Calculated properties

[hybrid DFT (HSE06)] 3C-SiC, nearest-neighbor H_i–V_Si pair, 3C polytype, charge -1, spin 1, about C3v symmetry, nucleus: Si with 4 C at 1.83 to 1.91 Å, 1.83 Å from the atom with the most spin, mean of 6 alike: site spin magnetisation (Voronoi-cell integration) = 0.009 electrons, s contribution to the site's PAW-sphere spin magnetisation = -0.002 electrons, p-orbital spin population in the atom's PAW sphere = -0.005 electrons, Nd↑ − Nd↓ in the atom's PAW sphere = 0.009 electrons
[hybrid DFT (HSE06)] Si-I, nearest-neighbor V_Si–Sb_Si pair, charge 0, spin 1/2, about Cs symmetry, nucleus: Si with 4 Si at 2.34 to 2.38 Å, 5.92 Å from the atom with the most spin, mean of 2 alike (remark: the ground state is unsure): site spin magnetisation (Voronoi-cell integration) = 0.018 electrons, s contribution to the site's PAW-sphere spin magnetisation = 0.002 electrons, p-orbital spin population in the atom's PAW sphere = 0.008 electrons
[hybrid DFT (HSE06)] monoclinic HfO2, Ni_i, charge -1, spin 1/2, about C1 symmetry, nucleus: Hf with 7 O at 2.10 to 2.29 Å and 1 Ni at 2.61 Å, 2.61 Å from the atom with the most spin (remark: this charge is never the stable one): site spin magnetisation (Voronoi-cell integration) = 0.027 electrons, Nd↑ − Nd↓ in the atom's PAW sphere = 0.029 electrons
[PBEsol on HSE06 geometries] beta-Si3N4, nearest-neighbor C_Si–C_N pair, charge +2, spin 1/2, on the N site with 3 Si at a mean 1.73 Å, about Cs symmetry, nucleus: Si with 4 N at 1.71 to 1.74 Å, 2.78 Å from the atom with the most spin, mean of 2 alike: site spin magnetisation (Voronoi-cell integration) = 0.022 electrons